Calculated properties

Q: What does PBEsol on HSE06 geometries give for Ta_Ti in rutile titanium dioxide (space group P4₂/mnm) (charge 0, spin 1/2, about C2v symmetry, nucleus: Ti with 6 O at 1.86 to 2.03 Å, 2.86 Å from the atom with the most spin, the higher in isotropic coupling's size of 2 such) (remark: hardly checked against measurements for such a metal; the defect's images may have set the spin's place; the orbital term is left out, and may be large)?
A: The ⁴⁷Ti anisotropic hyperfine coupling b (A∥ = a + 2b) is -1.57 MHz.